First-principles data

* Ni8Ge [I4/mmm]: r2SCAN mean density of states in a window of roughly ±0.4 eV centred on EF 1.036 states/eV per atom, spin polarization near the Fermi level -59.02 %, maximum spin magnetic moment on a single atom 0.586 μ_B
* Zr3MoRh2 [P-3m1], Pd incorporated on the Rh sublattice (site 1 of 3), substitution level 1/12: HSE06 mean density of states in a window of roughly ±0.4 eV centred on EF 0.427 states/eV per atom
* ordered PtGe0.5Si0.5 [Pmc2_1]: HISS mean density of states in a window of roughly ±0.4 eV centred on EF 0.194 states/eV per atom
* ScTi2Al4 [I4/mmm]: HSE06 mean density of states in a window of roughly ±0.4 eV centred on EF 0.622 states/eV per atom
* VCuAl [P4/nmm], Zr incorporated on the vanadium sublattice, substitution level 1/8: HSE06 mean density of states in a window of roughly ±0.4 eV centred on EF 0.361 states/eV per atom
* Pd7InBi2Te2 [I4/mmm], neutral In on the Te site, 24 atoms per supercell: r2SCAN mean density of states in a window of roughly ±0.4 eV centred on EF 0.378 states/eV per atom
* V2W3CN4 [Amm2]: BEEF-vdW mean density of states in a window of roughly ±0.4 eV centred on EF 0.386 states/eV per atom
* Ga4N3P [R3m], neutral P monovacancy, 32 atoms per supercell: PBEsol mean density of states in a window of roughly ±0.4 eV centred on EF 0.146 states/eV per atom
* beta-PdCu, Mg incorporated on the Pd sublattice, 25% Mg doping: r2SCAN mean density of states in a window of roughly ±0.4 eV centred on EF 0.308 states/eV per atom
* Y4Se3S [Pm-3m]: r2SCAN mean density of states in a window of roughly ±0.4 eV centred on EF 0.487 states/eV per atom
* NaIrPb2O6 [R3], In incorporated on the Pb sublattice (site 1 of 2), substitution level 1/6: r2SCAN mean density of states in a window of roughly ±0.4 eV centred on EF 0.427 states/eV per atom
* CuCoGaO4 [Imma], Rh incorporated on the Co sublattice, substitution level 1/4: r2SCAN (remark: not the ground state; doubtful) mean density of states in a window of roughly ±0.4 eV centred on EF 0.328 states/eV per atom, spin polarization near the Fermi level -64.58 %, M_tot per cell 13.99 μ_B, maximum spin magnetic moment on a single atom 2.734 μ_B